Calculated properties

Fe2Co4InSi [R-3m, rhombohedral]
functional: MACE-MPA-0 (machine-learned potential)
ΔE_f: -0.14 eV per atom

ordered Sc0.5In0.5N [C2/m, monoclinic]
functional: PET-MAD-S 1.6 (machine-learned potential)
ΔE_f: -1.06 eV per atom

hafnium oxide [P42/nmc, tetragonal]
functional: DFT-PBE
ΔE_f: -3.41 eV per atom
lab value: HfO2 (monoclinic, P21/c): formation enthalpy -1140 kJ/mol, or -3.93 eV/atom (298 K)

SnPbO2 [Pmn21, orthorhombic]
functional: SevenNet-0 (machine-learned potential)
remark: doubtful: it includes the strain energy of another functional's geometry
ΔE_f: -1.17 eV per atom

ScPb2TaO6 [Amm2, orthorhombic]
functional: SevenNet-l3i5 (machine-learned potential)
ΔE_f: -2.35 eV per atom

TlCoHfF7 [Cmcm, orthorhombic]
functional: PBE+U
ΔE_f: -3.22 eV per atom

HfZrSnO6 [P3m1, trigonal]
functional: DFT-PBE
ΔE_f: -2.75 eV per atom

KBiS2 [R-3m]
functional: TPSS
ΔE_f: -0.85 eV per atom

Al2NP [P3m1, trigonal]
functional: MACE-MPA-0 (machine-learned potential)
remark: doubtful: it includes the strain energy of another functional's geometry
ΔE_f: -0.51 eV per atom

ZrSn2HfO8 [I-4, tetragonal]
functional: DFT-PBE
ΔE_f: -2.49 eV per atom

AlIn5NAs5 [Pm, monoclinic]
functional: DFT-PBEsol
ΔE_f: -0.10 eV per atom

LaRu2P2 [I4/mmm, tetragonal]
functional: revTPSS
remark: doubtful: it includes the strain energy of another functional's geometry
ΔE_f: -1.05 eV per atom

LiMgC12 [P6/mmm, hexagonal]
functional: DFT (r2SCAN)
ΔE_f: 0.01 eV per atom

Ga4TeSeS2 [P3m1, trigonal]
functional: PBE+D3(BJ)
ΔE_f: -0.54 eV per atom

perovskite RbMnF3 [Pm-3m]
functional: DFT-PBE
remark: not the ground state
ΔE_f: -2.57 eV per atom

Ba2Hf2N3Cl3 [P-4m2, tetragonal]
functional: PET-MAD-S 1.6 (machine-learned potential)
ΔE_f: -1.65 eV per atom